Calculations on Cd1 Li2 S1 Te1 (P3m1) ((0001)-plane biaxial strain: +4.5%, cell clamped out of plane) with WC yield a hole mass (harmonic mean over directions) of 0.370 m_e, an energy relative to the unstrained cell of 21.69 meV/atom and a mean in-plane stress, positive in tension of 3.346 GPa. Calculations on Ca1 Lu2 O4 (Fd-3m) with DFT-r2SCAN (remark: doubtful) yield a hole mass (harmonic mean over directions) of 1.801 m_e. Calculations on Ag1 Ba2 O4 Sc1 (P4/mmm) with DFT-r2SCAN yield a hole mass (harmonic mean over directions) of 0.915 m_e, a shear modulus (Hill average) of 35.97 GPa, a Young's modulus (Hill average) of 95.38 GPa, an elastic constant C11 of 172.0 GPa and an elastic constant C12 of 51.43 GPa. With rVV10, we obtain for C10H5ClO3 (P-1) (remark: doubtful) a hole mass (harmonic mean over directions) of 6.397 m_e. Calculations on a sheet of Cl2 Mg1 (both in-plane lattice constants changed by +1%) with DFT (LDA) yield a hole mass (harmonic mean over directions) of 0.891 m_e, an energy relative to the unstrained cell of 0.807 meV/atom and a mean in-plane stress, positive in tension of 0.512 N/m. Calculations on Y4C3 (I-43d) with DFT-r2SCAN yield a hole mass (harmonic mean over directions) of 0.224 m_e. Calculations on Cd5Be3S7Te (Cm) (-2% uniaxial strain along [010]) with DFT-PBEsol yield a hole mass (harmonic mean over directions) of 0.501 m_e, an energy relative to the unstrained cell of 1.978 meV/atom and a uniaxial stress, positive in tension of -1.391 GPa. Calculations on In4TeSe2S (P3m1) with r²SCAN+D3(BJ) yield a hole mass (harmonic mean over directions) of 0.281 m_e. Calculations on Ba2 O5 Sc2 (P4/mmm) with DFT (LDA) (remark: doubtful) yield a hole mass (harmonic mean over directions) of 1.090 m_e. With DFT-PBEsol, we obtain for Pb4 Se1 Te4 Zn1 (Imm2) (remark: doubtful: the gap is so narrow that the bands may be inverted) a hole mass (harmonic mean over directions) of 0.458 m_e. With DFT-r2SCAN, we obtain for Cu3Sc3SiSe8 (P-4) (remark: doubtful) a hole mass (harmonic mean over directions) of 3.663 m_e. With HLE17, we obtain for Cs3 F6 In1 (I4/mmm) a hole mass (harmonic mean over directions) of 2.320 m_e and a median energy of the optical transitions of 15.18 eV.